DFT results

We ran r2SCAN on trigonal FeCsIO6 (space group P312) and found that its EFG tensor eigenvalue V_zz for Cs is -16.3 ×10²¹ V/m², its η of the EFG at Cs is 0.01, its Cs NQCC (absolute value) is 1.35 MHz, its highest Cs NQR frequency is 0.289 MHz, its EFG tensor eigenvalue V_zz for Fe is -14.1 ×10²¹ V/m² and its η of the EFG at Fe is 0.05.